DFT results

| Crystal | Space group | Method | Remark | Elastic constant C44 [GPa] | Poisson's ratio (Hill average) | Longitudinal speed of sound in a polycrystal [km/s] | Transverse speed of sound in a polycrystal [km/s] | Elastic Debye temperature [K] |
|---|---|---|---|---|---|---|---|---|
| tetragonal La4SnP | P4/mmm | PET-MAD-S 1.6 (machine-learned potential) | - | 7.07 | 0.419 | 3.310 | 1.237 | 130.7 |
| tetragonal CaCu2Si2N | I4/mmm | MACE-MPA-0 (machine-learned potential) | - | 37.16 | 0.346 | 5.853 | 2.837 | 385.8 |
| rhombohedral KBiSTe | R3m | PET-OMAD-S (machine-learned potential) | - | 19.54 | 0.253 | 3.158 | 1.815 | 190.8 |
| trigonal Mg3Hg3Se4Te2 | P3m1 | PET-OMat-S (machine-learned potential) | - | 11.82 | 0.341 | 3.209 | 1.577 | 168.0 |
| tetragonal MgNiO2 | I41/amd | rigid-ion Morse (force field) | not the ground state | 111.0 | 0.250 | 7.998 | 4.617 | 724.2 |
| rhombohedral Sr2PtZn | R3m | PET-OMAD-S (machine-learned potential) | - | 12.49 | 0.278 | 3.084 | 1.710 | 178.7 |
| trigonal ScAl5N6 | P3m1 | PET-MAD-S 1.6 (machine-learned potential) | - | 63.20 | 0.290 | 9.577 | 5.208 | 776.6 |
| tetragonal PbGe9 | I-4m2 | MACE-MPA-0 (machine-learned potential) | - | 34.47 | 0.291 | 4.184 | 2.271 | 258.1 |